DFT results

optB88-vdW//rev-vdW-DF2 predicts that the reaction Ru(dmbd)(CO)3* → Ru(CO)3* + dmbd* on Ru(0001) precovered with 0.6 dmbd per nm² (1.59 nm² cell, dmbd: 2,3-dimethylbutadiene) (remark: the same calculation in rev-vdW-DF2 missed its lab check on clean surfaces' barriers; the clean surface's value is doubtful; DFT didn't follow the whole path) has an energy of the transition state less that on the clean surface, both relative to the gas of -0.02 eV.